Calculated properties

* slab model of the orthorhombic Pca21 ZrO$_{2}$ (001) surface (free-standing, 4 cation layers), polar axis c, bare, faces named by its polarization as cut: r2SCAN+rVV10 (remark: not checked against measurements; the film left that phase as it relaxed, and what it became depends on the search) surface excess energy per unit area relative to the parent crystal, averaged over both sides 1.723 J m-2, total energy relative to the bulk m-phase (P21/c) 752.6 meV per cation, vacuum level of the positively polarized surface relative to the negatively polarized surface 0.00 eV
* HfO$_{2}$ (Pca2₁) doped with Ce at 6.25% of the cation sublattice, (001) film at -3% biaxial strain, one quasi-random Hf30Ce2O64 cell, uniform polarization reversal with oxygen crossing the cation planes, through Pbcm: r²SCAN (remark: not checked against measurements) switching barrier E$_{b}$ 128.6 meV per formula unit, energy of the switched state relative to the initial state, with the dopant sites unchanged -0.1 meV per formula unit, P$_{s}$ along c (ΔP/2) 68.9 μC cm⁻²
* a single Ru adatom on two layers of pseudomorphic Ag on Ru(0001): r2SCAN+rVV10 (remark: this method missed its lab check on metal adatoms; the added element's arrangement is assumed; one such structure, met by chance) adsorption energy relative to the gas-phase atom after incorporation into or restructuring of the surface -3.118 eV
* ZnInGaO$_{4}$ in R3m, W incorporated on the Ga sublattice (W$_{\mathrm{Ga}}$): HSE06 emission linewidth at 300 K for hole capture by the +2 charge state 0.71 eV
* gaseous Ir(C5Me5)(C2H4), name: (ethylene)(pentamethylcyclopentadienyl)iridium: ωB97M-V//ωB97X-D3(BJ) cation relaxation energy (E$_{relaxed}$ − E$_{neutral}$ geometry) -0.50 eV, change in anion energy upon geometry optimization from the neutral structure -0.26 eV
* CCCCC* → CCCC* + C* on Al-terminated γ-TiAl(110): rev-vdW-DF2 (remark: this method missed its lab check; the saddle has no imaginary mode on a rigid slab) intrinsic activation energy of the surface step, from the adsorbed reactant 1.77 eV
* aqueous [CdCl$_{2}$(H$_{2}$O)$_{4}$] complex, octahedral, singlet: B3LYP-D4/C-PCM with no outer waters bond distance R(Cd–Cl) 2.510 angstrom, shortest cadmium–water bond length 2.442 angstrom, greatest cadmium–oxygen bond length to an aqua ligand 2.455 angstrom
* SiO$_{2}$(101) (α-cristobalite, single SiOH: 4.9 nm⁻²), surface O atom (bonded to H and Si, and to Hf of the adsorbate; level with the adsorbate-free surface's top heavy atom) beside the adsorbed product of the step Hf-O-H* + SiCl4 → Hf-O-SiCl3* + HCl (earlier: HfCl4 binds at O-H and loses Cl as HCl, then H2O replaces the grafted group's Cl with OH, releasing HCl (three times)), coverage 0.61 per nm²: r2SCAN+rVV10 (remark: the product may have lower forms) interatomic distance between bonded O and H atoms 0.97 angstrom, interatomic distance between bonded O and Si atoms 1.67 angstrom, length of the O-Hf bond to the adsorbed species 2.35 angstrom
* isolated Sb⁰–Bi⁰ atom pair, lowest electronic state found: scalar-relativistic r2SCAN excitation energy from the lowest to the next electron configuration found at 0.45 Å 0.01 eV, excitation energy from the lowest to the next electron configuration found at 0.5 Å 0.29 eV, excitation energy from the lowest to the next electron configuration found at 0.6 Å 0.08 eV, excitation energy from the lowest to the next electron configuration found at 0.7 Å 0.29 eV, excitation energy from the lowest to the next electron configuration found at 0.8 Å 0.32 eV, excitation energy from the lowest to the next electron configuration found at 0.9 Å 0.30 eV
* perfect crystal of fcc Rh, pulled normal to (111) at 0 K with the lateral lattice held and no shear, in its smallest cell, which allows no slip, tension positive: RPBE normal stress at 0% strain 0.1 GPa, normal stress at 3% strain 12.4 GPa, normal stress at 6% strain 21.3 GPa, normal stress at 9% strain 27.5 GPa, normal stress at 12% strain 31.5 GPa, normal stress at 15% strain 33.8 GPa
* wurtzite GaN, Mn incorporated on the Ga sublattice (Mn$_{\mathrm{Ga}}$), charge 0, spin 2, about C3v symmetry, nucleus: Ga with 4 N at 1.94 to 1.95 Å, 4.5 Å from the atom with the most spin, mean of 3 alike: HSE06 ⁶⁹Ga quadrupole coupling constant 1.78 MHz, EFG asymmetry parameter η 0.00, N↑ − N↓ in the atom's Voronoi cell 0.000 electrons
* β-Si$_{3}$N$_{4}$(0001) with 6.0 × 10¹⁴ NH$_{2}$/cm² and 6.0 × 10¹⁴ NH/cm², etch step (*N)2(*NH)ZrF + HF(g) → (*N)2ZrF2···*NH2 (HF adding across the Zr-N back bond (to *NH); Zr in place of the reacting Si atom; the site also has a dative bond to *NH), 1.50 nm² cell: r2SCAN+rVV10 (remark: charges from the smooth valence density) AIM atomic charge of the reacting Zr at the TS geometry 2.51 e, AIM atomic charge of the reacting N at the TS geometry -1.80 e, AIM atomic charge of the reacting F at the TS geometry -0.79 e, AIM atomic charge of the reacting H at the TS geometry 0.75 e
* amorphous gallium-zinc oxide (5:1 Ga:Zn), Ga atom (neighbours O at 1.83, 1.83, 1.85 and 1.91 Å; nearest metal Ga at 2.96 Å; 3.72 Å from the defect) at an O vacancy (charge +1; the missing O was bonded to 2 Ga and 1 Zn; nearest metals Ga at 1.6 Å, Ga at 1.7 Å, Zn at 2.2 Å, Ga at 2.9 Å and Ga at 3.2 Å): HSE06 on r2SCAN geometries (remark: a learned potential made the glass; this form is never the stable one in HSE06) s contribution to the local spin moment in the PAW sphere 0.006 electrons, p-projected spin density integrated over the atomic PAW sphere 0.004 electrons, d-projected spin population within the atomic PAW sphere 0.001 electrons
* CH$_{3}$CH$_{2}$C adsorbed on the Al-terminated Al$_{3}$Ta(110) surface: rev-vdW-DF2 (remark: this method missed its lab check) formation energy ΔE$_{f}$ with respect to gaseous CH$_{4}$ and H$_{2}$ 2.56 eV
* a shorted capacitor of wurtzite AlN (0001) between Pt(111) electrodes, 6 cation planes thick, fcc Pt strained to fit the film, abrupt single-domain model: PBEsol on r2SCAN+rVV10 geometries (remark: the same calculation in r2SCAN+rVV10 missed its lab check; the film is so thin that its interfaces distort its middle; an electrode reconstructed; includes any change in the interface's bonding) change in the interfacial barrier E$_{C}$ − E$_{F}$ on ferroelectric switching (P away from minus toward the electrode) -0.01 eV
* 4H-SiC in P63mc, Ca on Si's site, on the quasi-cubic site of Si, net spin 1 μB at charge +1 and 2 μB at charge 0: DD-r2SCAN (remark: the spin is unsure; may be a broken-symmetry spin state) (+1/0) level relative to the valence band maximum 0.77 eV, (+1/0) level's depth below the conduction band minimum 2.74 eV
* surface reaction SiH$_{4}$_ads + Br_ads → SiH$_{3}$_ads + HBr_ads on Si-terminated Mo$_{3}$Si(110): harmonic transition-state theory on RPBE//rev-vdW-DF2 lg(k$_{f}$/s⁻¹) at 200 °C, site-normalised, unit coverages 0.0, lg(k$_{f}$/s⁻¹) at 300 °C, site-normalised, unit coverages 2.3, lg(k$_{f}$/s⁻¹) at 400 °C, site-normalised, unit coverages 3.9, log₁₀(k_−1/s⁻¹), reverse step, per site with θ = 1 for each reacting adsorbate, T = 300 °C 10.6
* TaSi$_{2}$ in P6$_{4}$22, (10$\bar{1}$2)-oriented surface, outer planes as cut: Si2/Si/TaSi/Ta at depths of 0.0/0.5/0.9/1.3 Å: optB88-vdW//rev-vdW-DF2 (remark: not checked against measurements) E$_{surf}$ (at mid-range chemical potentials) 1.89 J m-2
* gaseous W(CO)2(NO), name: dicarbonyl(nitrosyl)tungsten: CCSD(T)//ωB97X-D3(BJ) (remark: not checked against measurements; a ground state's spin is unsure; spin-contaminated) first VDE of the corresponding monoanion 2.36 eV
* Ca-doped tetragonal (P42/nmc) Hf$_{0.5}$Zr$_{0.5}$O$_{2}$ with Ca on 3.12% of cation sites and compensating vacancies on 1.56% of O sites, clamped to the polar phase's (111) plane at +2% biaxial strain, in its own lowest orientation, one quasi-random Zr16Hf15CaO63 cell: r2SCAN+rVV10 (remark: the tetragonal cell is distorted, and is tetragonal only on average) average dynamical charge of Ca, Born (transverse) 2.53 e, average dynamical charge of Hf, Born (transverse) 5.21 e, average dynamical charge of Zr, Born (transverse) 5.33 e, average dynamical charge of O, Born (transverse) -2.64 e
* the third intermediate in the aqueous cleavage of the Si-Ge bond of SiHF2-GeH3 (a cluster model of SiGe) by F⁻, 3 further explicit waters, etchant at 1 mol/L, associative path; at this point: with the bond broken and a new group on the center: ωB97M-V/SMD//B3LYP-D4 IAO partial charge of the central Si 1.80 e, intrinsic atomic orbital (IAO) charge of the departing germanium -0.37 e, Wiberg bond index (WBI) for the new Si-O bond 0.57
* *HCOOH + *I → *HCOO + *HI on Mo(111): harmonic transition-state theory on RPBE//rev-vdW-DF2 lg(k$_{f}$/s⁻¹) at 200 °C, site-normalised, unit coverages -2.8, lg(k$_{f}$/s⁻¹) at 300 °C, site-normalised, unit coverages 0.0, lg(k$_{f}$/s⁻¹) at 400 °C, site-normalised, unit coverages 1.9, log₁₀(k_−1/s⁻¹), reverse step, per site with θ = 1 for each reacting adsorbate, T = 300 °C 10.8
* gas-phase reaction [Sn(OH)2]2 → 2 Sn(OH)2: PBE0-D3(BJ) (remark: not checked against measurements) ΔH$_{diss}$(298 K) 146.7 kJ mol⁻¹, entropy change of the reaction at 298 K and 1 bar 175 J/(mol K)
* amorphous In-Ga-Zn oxide (In:Ga:Zn = 5:1:3), O atom (bonded to 1 In, 1 Ga and 2 Zn; 2.81 Å from the defect) at interstitial H (charge -1; as H on metal; nearest metals Zn at 1.7 Å, In at 1.8 Å, Zn at 2.6 Å, Zn at 3.1 Å and Ga at 3.2 Å): HSE06 on r2SCAN geometries (remark: such values missed their lab check; a learned potential made the glass; usually not the lowest form at this charge) ¹⁷O quadrupolar coupling constant C_Q -2.69 MHz